First-principles data

1. AlH3(N(CH3)3) adsorbed on Al-terminated θ-CuAl2(001) precovered with 2.2 acac per nm², 1.83 nm² cell, acac: acetylacetonate: RPBE//rev-vdW-DF2 (remark: the same calculation in rev-vdW-DF2 missed its lab check on clean surfaces; the surface itself rearranges; the layer rearranges into a higher form than its reference, and a lower one may exist; the layer has a lower arrangement that the search missed) ΔE_ads (negative for stable adsorption) 0.49 eV